With GGA-PBE, we obtain for Nb₂CN in P3̄m1, no. 164 (remark: without LO-TO splitting) a top zone-centre optical mode of 704 cm-1. With WC, we obtain for Ga4AlAs5 in I-4 an average electron effective mass of 0.04 m0. With PW91, we obtain for Fe₇W in Im3̄m, no. 229 (+2.25% shear strain between [110] and [001]) a net magnetic moment μ of 1.7 Bohr magnetons per atom. Calculations on diopside (CaMgSi2O6) in C2/c with PBEsol+D3(BJ) (remark: doubtful: it includes the strain energy of another functional's geometry) yield an E_form of -3.0 eV atom⁻¹. In experiments on it, the formation enthalpy is -3200.6 kJ/mol (diopside, 298 K). Calculations on CoPd in Pm3̄m, no. 221 with r²SCAN yield a V/N of 14 Å³ per atom. Calculations on MnCoNi₂ in Pmmm, no. 47 (+1.5% uniaxial strain along [010], other dimensions held) with BLYP yield an electronic DOS in a window of about ±0.2 eV centered on the Fermi energy of 0.910 states/eV per atom, an average v_F of 2.751 10⁵ m/s, a spin polarisation of the electronic states near the Fermi level of -27.25 % and a largest single-site spin moment (m_max) of 3.232 μ_B. Calculations on TaOSe in Pmn21 with GGA-PBE yield an E_form of -1.4 eV atom⁻¹. With LDA, we obtain for MgS in P63mc (+2.4% biaxial strain in the (0001) plane) an a-axis lattice constant of 4.068 angstrom, a length of lattice vector c of 12.54 angstrom, a mass density of 2.084 g/cm³, a ⟨d_NN⟩ of 2.435 angstrom, a shortest Mg–neighbor distance in the first coordination shell of 2.428 angstrom and a maximum first-shell Mg–neighbour separation r_max of 2.455 angstrom. Measurements on unstrained MgS (Fm-3m) find a density of 2.68 g/cm³ (pycnometry). Calculations on K₄PCl in R3̄m, no. 166 with LDA (remark: doubtful: it relaxed to a cell whose proportions differ from the given one's by over 8%) yield an elastic constant C33 of 14.10 GPa and an elastic constant C44 of 7.46 GPa. Calculations on Ba₂ZrNbO₆ in P4/mmm, no. 123 (-3% uniaxial strain along [001]) with revPBE yield an electronic DOS in a window of about ±0.2 eV centered on the Fermi energy of 0.222 states/eV per atom, an energy relative to the unstrained structure of 11.13 meV per atom and a uniaxial tensile stress (negative in compression) of -8.390 GPa. With GGA-PBE, we obtain for TiNbN₂ in P4/mmm, no. 123 (-2.4% biaxial strain in the (001) plane) a calculated band gap of 0.0 eV. With GFN1-xTB (tight binding), we obtain for PbGe5C2 in P3m1 (remark: without LO-TO splitting) a top zone-centre optical mode of 661 cm-1. With PET-MAD-S 1.6 (machine-learned potential), we obtain for CuPt-ordered GaAs₀.₅Sb₀.₅ a V/N of 26 Å³ per atom. With GGA-PBEsol, we obtain for ordered Ta₀.₅Nb₀.₅N in P4/mmm, no. 123 (remark: doubtful) an electronic DOS in a window of about ±0.2 eV centered on the Fermi energy of 0.469 states/eV per atom. With TPSS, we obtain for tetrataenite (NiFe) (+1% uniaxial strain along [100]) an electronic DOS in a window of about ±0.2 eV centered on the Fermi energy of 0.609 states/eV per atom, an average v_F of 4.880 10⁵ m/s, a spin polarisation of the electronic states near the Fermi level of -39.96 % and a largest single-site spin moment (m_max) of 2.597 μ_B. When unstrained Fe0.5Ni0.5 (alloy, Fm-3m) is measured, the ordered moment is 2.6 μB (for Fe, neutron diffraction and magnetometry). With SevenNet-l3i5 (machine-learned potential), we obtain for HgZnSeTe in P3m1, no. 156 a compression modulus of 38 GPa.